crystal	symmetry	theory	cell length a [Å]	unit cell dimension b [Å]	unit-cell edge length c [Å]	crystallographic density Dx [g/cm^3]	average distance from each atom to its closest neighbor [Å]	Ti–neighbour distance averaged over the 6 closest atoms [Å]
hafnium titanium sulfide Hf₂TiS₆	P-1, #2	r2SCAN+D3(BJ)	3.557	5.803	9.392	5.210	2.474	2.445